Calculated properties

Calculations on Mo2Nb3N5 (space group #166) with DFT-PBE yield a N(E) within ~0.2 eV of EF of 0.608 states/eV per atom.
With RPBE, we obtain for Hf2ZrTiSi4 (space group #6) a N(E) within ~0.2 eV of EF of 0.261 states/eV per atom.
Calculations on Hg2BiI (space group #156) with DFT (r2SCAN) yield a N(E) within ~0.2 eV of EF of 0.399 states/eV per atom and an avg. Fermi velocity vF of 6.556 10⁵ m/s.
With DFT-PBE, we obtain for RuCoNiSi6 (space group #156) (under biaxial strain of +3% in the (0001) plane) a N(E) within ~0.2 eV of EF of 0.375 states/eV per atom.
Calculations on Zr2CN (space group C2/m) (+1.2% biaxial strain in the (001) plane) with AM05 yield a N(E) within ~0.2 eV of EF of 0.261 states/eV per atom, an elastic strain energy of 6.031 meV atom⁻¹ and an average in-plane stress (tensile positive) of 6.404 GPa.
In experiments on unstrained Pd3Fe (Cu3Au (L1_2) type, ordered, Pm-3m), the ordered moment is 3 μB (for Fe, extrapolated to 0 K, neutron diffraction and magnetization). Calculations on L12 Pd3Fe (under biaxial strain of +2.4% in the (001) plane) with DFT (r2SCAN) yield a N(E) within ~0.2 eV of EF of 0.641 states/eV per atom, an avg. Fermi velocity vF of 3.853 10⁵ m/s, a spin polarisation near the Fermi level of -47.22 % and a largest atomic spin magnetic moment of 3.498 μ_B.
In experiments on MnZn3 (α), the ordered moment is 2.5 μB (for Mn, neutron diffraction). Calculations on MnZn3 (space group #221) with PW91 (remark: not the ground state) yield a N(E) within ~0.2 eV of EF of 0.541 states/eV per atom, an avg. Fermi velocity vF of 5.340 10⁵ m/s, a spin polarisation near the Fermi level of -30.41 % and a largest atomic spin magnetic moment of 2.879 μ_B.
Calculations on a 2D form of CuTe (+1% in-plane biaxial strain) with DFT (r2SCAN) yield a N(E) within ~0.2 eV of EF of 0.318 states/eV per atom.
With DFT-PBE, we obtain for ZrMoN2 (space group #187) (biaxially strained by +2% in the (10-10) plane, cell otherwise fixed) a N(E) within ~0.2 eV of EF of 0.367 states/eV per atom.
With RPBE, we obtain for PtRhCu2 (space group #12) a N(E) within ~0.2 eV of EF of 0.948 states/eV per atom and an avg. Fermi velocity vF of 3.852 10⁵ m/s.
With SCAN, we obtain for TaNbAsP (space group P3m1) (+3.6% shear strain between [11-20] and [0001]) a N(E) within ~0.2 eV of EF of 0.180 states/eV per atom.
In the lab, Ag (Fm-3m) shows a plasma energy of 9.01 eV. Calculations on Ag (space group Fm-3m) with WC yield a N(E) within ~0.2 eV of EF of 0.276 states/eV per atom, an avg. Fermi velocity vF of 13.84 10⁵ m/s, a directionally averaged bare plasma frequency of 8.945 eV and a direction-averaged ρλ of 8.703 10⁻¹⁶ Ω m².